According to r2SCAN on HSE06 geometries, Al on La's site next to a vacancy of O in hexagonal La2O3 in P-3m1 (charge +1, spin 1/2, on the O site with 6 La at a mean 2.73 Å, about Cs symmetry, nucleus: La with 7 O at 2.35 to 2.77 Å, 3.82 Å from the atom with the most spin, mean of 2 alike) (remark: the isotropic part lacks core polarization) has an isotropic hyperfine constant a<sub>iso</sub> of ¹³⁹La of 13.9 MHz and a ¹³⁹La dipolar hyperfine term A<sub>dip</sub> (A∥ = A<sub>iso</sub> + 2A_dip) of 0.19 MHz.